Simulation summary

With r2SCAN meta-GGA, we obtain for migration of the Nb interstitial in cubic titanium nitride (space group Fm-3m, #225) a Bader atomic charge of niobium in the transition-state configuration of 1.18 e, a transition-state niobium magnetic moment of 0 Bohr magnetons, a relaxation volume at the saddle point of 27.3 Å^3, a minimum Nb-N distance at the transition state of 2.00 Å and a minimum Nb-Ti distance at the transition state of 2.23 Å. With r2SCAN+rVV10, we obtain for a surface Hf atom (bonded to 6 O and H; 1.2 Å below the adsorbate-free surface's top heavy atom) beside intact adsorbed SiH4 on bare monoclinic HfO2(001) (coverage 0.95 per nm²) (remark: the surface is metastable, as it has a lower form; at best metastable, as a reacted form is lower; a bond of the surface opens) a shortest Hf–O bond of 1.99 Å, a largest bond length d(Hf–O) of 2.30 Å and a r(Hf-H) of 2.20 Å. Calculations on one cesium atom on an unsupported 1T-phase HfS2 monolayer with one sulfur vacancy on the upper side (where it lands from above) with r2SCAN+rVV10 yield a QB(Cs) of 0.87 e, a local magnetic moment on the Cs atom from Hirshfeld partitioning of 0.08 Bohr magnetons, a total spin moment of the cell of 1 Bohr magnetons, a closest Cs–S distance of 3.95 Å and a closest Cs–Hf distance of 4.28 Å. With HISS, we obtain for the nitrogen vacancy with an added fluorine atom near the interface of Al2O3 deposited on GaN(0001) (1.5 Å into the GaN from interface 1, the Ga face, (0001), of GaN against Al2O3) (remark: one site in one model; a metastable level in HSE06; its depth differs with its charge; the same calculation in HSE06 missed its lab check) a (+1/0) charge transition level above the VBM of GaN of 2.25 eV.